Calculated properties

r²SCAN+rVV10 run on α-PbO2-like TiO2 with 2 Ti → Lu and 1 O vacancy per 16-formula-unit cell, fully optimized lattice, most stable atomic arrangement found (remark: this method missed its lab check; the rutile cell can't hold a distortion that may lower it; the α-PbO2-type cell is partly reconstructed; these methods wrongly put other TiO2 phases below rutile; the α-PbO2-type cell's phonons weren't tested) finished: E − E_rutile = -27.1 meV per formula unit
r²SCAN run on amorphous 3:1:1 indium-gallium-zinc oxide, O atom (bonded to 1 In and 3 Zn; 2.96 Å from the defect) at an O vacancy holding one H (charge -1; as H on metal; the missing O was bonded to 2 In and 2 Zn; nearest metals Zn at 2.0 Å, In at 2.3 Å, In at 2.4 Å, Ga at 2.5 Å and Zn at 2.6 Å) (remark: such values missed their lab check; a learned potential made the glass; it may ionize in a larger cell; metals trap two of the electrons, and in HSE06 such forms are almost never as stable as charge +1) finished: C_Q(¹⁷O) = 2.66 MHz, η_Q = 0.41
DD-RSH-CAM run on zinc-blende InAs, lithium interstitial defect (remark: a lower state may be missing; this method missed its lab check) finished: highest stable defect charge state = 1 e, q_min (lowest stable charge state) = 0.00 e
PBEsol on r²SCAN+rVV10 geometries run on MFM capacitor at V = 0 (film: Pca21 Hf0.5Zr0.5O2 (001), both electrodes: RuO2 (100) with O termination), 8 cation planes thick, ordered alloy, rutile RuO2 strained to fit the film, abrupt single-domain model, polarization counted from cubic fluorite (remark: the same calculation in HSE06 missed its lab check; sensitive to spin; the film became distorted at an interface) finished: E_C − E_F at the interface that the polarisation points away from = 3.22 eV, electron injection barrier at the electrode to which the polarization points = 1.77 eV, hole barrier height for polarization directed away from the interface = 0.79 eV, hole barrier height for polarization directed toward the interface = 2.25 eV
scalar-relativistic CCSD(T) run on isolated Cr⁰–In⁰ atom pair, lowest electronic state found, relative to the separated-atom limit (remark: not checked against measurements) finished: energy relative to the separated atoms at R = 0.7 Å = 592.9 eV, energy relative to the separated atoms at R = 0.8 Å = 358.0 eV, energy relative to the separated atoms at R = 0.9 Å = 228.2 eV, energy relative to the separated atoms at R = 1 Å = 150.9 eV, energy relative to the separated atoms at R = 1.1 Å = 101.6 eV, energy relative to the separated atoms at R = 1.4 Å = 31.13 eV
rev-vdW-DF2//r²SCAN+rVV10 run on F-terminated Si(100)-(2×1) (one F per dimer atom), etch step F2(g) → F (on a further Si and a further Si) + F (on the site's neighbour Si), with the surface's Si-Si parted (the first reaction of F2 near the C-Si back bond of (*Si)2(*SiF)CF; C in place of the reacting Si atom), cell area 1.18 nm² (remark: not checked against measurements) finished: reactant adsorption energy (negative if bound) = -0.10 eV, product energy relative to the separated reactants = -5.82 eV
ωB97M-V//r²SCAN+rVV10 run on AlMe2(OiPr) adsorbed on Ge(100)-(2×1), with one H on each dimer atom, coverage 0.78 per nm², reacted: its O on 1 Ge, its Al on 1 Ge, inserted into a surface bond, and in the surface 1 Ge-Ge bond opened (remark: not checked against measurements; counts from the monomer, though the vapour can be largely dimers; other products may be lower) finished: energy change on reactive adsorption of the gas-phase molecule (negative if exothermic) = -0.81 eV
DD-PBE0 on HSE06 geometries run on alpha-quartz SiO2 (P3221), As on Si's site next to N on O's site, charge +1, spin 1/2, about C1 symmetry, nucleus: Si with 3 O at 1.59 to 1.60 Å and 1 N at 1.76 Å, 1.76 Å from the atom with the most spin finished: spin-up minus spin-down electron count in the atom's Voronoi cell = -0.001 electrons